Simulation summary

crystal; symmetry; case; functional; result
PdNiSn₂; #11; -; r2SCAN meta-GGA; DOS near EF (about ±0.2 eV) 0.329 states/eV per atom
Hf₂NbTiO₈; #121; -; GGA-PBEsol; magnetization M 0.08 μB per atom
GeSnS2Se2; -; sheet, -2.4% biaxial strain in its plane; HSE06 hybrid DFT; calculated minimum vertical band gap 0.980 eV
AgAuTe; #63; -1.5% strain applied along the [001] axis; GGA-PBEsol; calculated energy gap 0.00 eV